Computed values

formula  case  functional  remark  result
amorphous oxide of In and Zn in the atomic ratio 1:3  In atom (bonded to 5 O and 1 H; to 5 O without the defect; 1.95 Å from the defect) at interstitial H (charge -1; as H on metal; nearest metals Zn at 1.6 Å, In at 1.9 Å, Zn at 2.4 Å, Zn at 3.1 Å and Zn at 3.4 Å)  HSE06 on r2SCAN geometries  such values missed their lab check, which had only other elements; a learned potential made the glass; usually not the lowest form at this charge  nuclear quadrupole interaction constant C_Q(¹¹⁵In) -124 MHz
α-AlF3(01-12) at its sixfold site  reaction Al* + 3 F* + CH3CN(g) → Al vacancy + AlF3(CH3CN)(g) at a top Al atom (originally bonded to 6 F), 1.92 nm² cell  HSE06-D3(BJ)//r2SCAN+rVV10  not checked against measurements  overall reaction energy, normalised to the number of atoms removed 3.87 eV
amorphous oxide of In and Ga in the atomic ratio 1:2  O atom (bonded to 3 Ga; 3.68 Å from the defect) at an O vacancy (charge +2; the missing O was bonded to 3 Ga; nearest metals Ga at 1.9 Å, Ga at 2.2 Å, Ga at 2.6 Å, In at 2.8 Å and Ga at 3.1 Å)  HSE06 on r2SCAN geometries  such values missed their lab check; a learned potential made the glass; includes a lasting rearrangement of the glass  NQCC C_Q for ¹⁷O 4.04 MHz
a shorted capacitor of wurtzite Al0.67Sc0.33N (0001) between Mo(110) electrodes  8 cation planes thick, ordered alloy with zigzag chains of the rarer cation, bcc Mo strained to fit the film, single domain, with Ti in place of the metal of the electrode's first plane at its top interface, at the top electrode  r2SCAN+rVV10  this method missed its lab check; an interface reacted; includes any change in the interface's bonding  switching-induced shift of the electron injection barrier (P away from minus toward the electrode) -0.37 eV; λ_eff -0.015 Å